Computed values

compound, space group, system, theory, remark, result, experiment
Ge7 Si1 Sn4, P3m1, -, GFN1-xTB (tight binding), -, Voigt–Reuss–Hill shear modulus 16.00 GPa; polycrystalline Young's modulus (Hill) 44.39 GPa; elastic stiffness constant C11 78.75 GPa; elastic stiffness constant C12 56.99 GPa; elastic stiffness constant C13 51.49 GPa; elastic stiffness constant C33 117.7 GPa, -
Fe6 Ga6 Hf1, Immm, -, DFT (LDA), -, cell parameter a 4.863 Å; b lattice parameter 8.113 Å; unit-cell parameter c 8.362 Å; crystal density 9.381 g/cm³; mean nearest-neighbour (NN) spacing 2.467 Å, -
ordered Sr₀.₅Ba₀.₅Hf₀.₅Ti₀.₅O₃, P4/mmm, -, DFT-PBEsol, -, ΔHf -3.37 eV per atom, -
SnReS3Se, P3m1, "+2.4% uniaxial strain along [0001], other dimensions held", PBE+D3(BJ), -, electronic DOS in a window of about ±0.2 eV centered on the Fermi energy 0.502 states/eV per atom; energy difference ΔE with respect to the unstrained lattice 1.255 meV atom⁻¹; uniaxial normal stress (compression negative) 0.980 GPa, -
NiO, R-3m, "+3% biaxial strain in the (11-20) plane, other dimensions held", DFT-PBEsol, doubtful, mh* (harmonic average over directions) 0.986 m_0, "unstrained NiO (rocksalt, Fm-3m): hole mass 6 m_e"
ordered Ta₀.₅Nb₀.₅C, R3̄m, +1% strain applied along the [112̄0] axis, PET-OMat-S (machine-learned potential), -, energy difference ΔE with respect to the unstrained lattice 1.352 meV atom⁻¹; uniaxial normal stress (compression negative) 3.803 GPa, -
Ge2Bi2S5, Cm, -, DFT (LDA), -, mh* (harmonic average over directions) 0.327 m_0, -
Ca1 I8 Pb3, -, "freestanding sheet, both in-plane lattice constants changed by +3%", r²SCAN+rVV10, -, valence band maximum below the vacuum level 6.78 eV, -
TiS₂ (titanium(IV) sulfide), P3̄m1, using the TiSe₂ cell parameters, DFT-HSE06, -, calculated VBM–CBM gap 0.86 eV, "unstrained TiS2 (CdI2 type, P-3m1): band gap 0.3 eV (single crystal)"
Cd1 Mn3 Te4, P3̄m1, -, DFT-PBE, not the ground state, atomic volume 24.7 Å^3/atom, -
Ag1 F10 Fe3, Cc, -, PBE+U, -, atomic volume 15.7 Å^3/atom, -
Ba1 F4 Hg1, R3̄m, at 4 GPa, PBE0@PBE, -, calculated direct band gap 5.362 eV, -
Bi1 O3 Sc1, R32, -, SevenNet-l3i5 (machine-learned potential), -, ΔHf -2.29 eV per atom, -
ordered CoGe₀.₄Si₀.₆, P4/mmm, at 6 GPa, DFT-PBEsol, -, relative change in volume ΔV/V0 -2.719 %, -
Bi1 Sb1 Se3, -, "freestanding sheet, both in-plane lattice constants changed by +2.4%", DFT-r2SCAN, -, calculated direct band gap 1.187 eV, -
As1 B1 Ga2 Sb2, P3m1, -, r²SCAN+rVV10+SOC, doubtful, electronic DOS in a window of about ±0.2 eV centered on the Fermi energy 0.020 states/eV per atom, -
Fe (iron), I4/mmm, -0.8% strain applied along the [100] axis, DFT-PBE, -, unit-cell parameter c 3.688 Å; crystal density 8.673 g/cm³; mean nearest-neighbour (NN) spacing 2.399 Å; shortest Fe–X distance (X in the first shell) 2.399 Å; maximum first-shell bond length around iron 2.510 Å; mean transverse normal strain 0.131 %, "unstrained Fe (α, bcc, Im-3m): density 7.87 g/cm³ (298 K)"
Bi1 Cd1 Sb1 Sn1, R3m, (0001)-plane biaxial strain: -0.75%, PET-OMat-S (machine-learned potential), -, atomic volume 37.8 Å^3/atom, -
Co1 Cu1 Ni2, R3m, +2.4% strain applied along the [112̄0] axis, EAM (force field), -, energy difference ΔE with respect to the unstrained lattice 3.577 meV atom⁻¹; uniaxial normal stress (compression negative) 4.020 GPa, -
Al1 As1 Ga2 Sb2, P3m1, -, MACE-MPA-0 (machine-learned potential), -, wavenumber of the lowest-lying optical phonon at the Brillouin zone centre (negative if imaginary) 39.88 cm⁻¹, -
ordered BaZr₀.₅Ti₀.₅O₃, P4/mmm, (001)-plane biaxial strain: +1.2%, DFT-PBEsol, doubtful: the differences between the cells may be largely numerical noise or rounding, electron effective mass m* 0.58 m_0, -
Al4 Ga1 In1 N6, Cm, -, LAK, -, electron effective mass m* 0.29 m_0, -
ordered Sn₀.₂₅Si₀.₇₅Se₂, P4̄, -, DFT (LDA), -, atomic volume 25.3 Å^3/atom, -
ordered W₀.₅Mo₀.₅, Cmmm, "under biaxial strain of -4.5% in the (001) plane, other dimensions fixed", EAM (force field), -, wavenumber of the lowest-lying optical phonon at the Brillouin zone centre (negative if imaginary) 153.0 cm⁻¹, -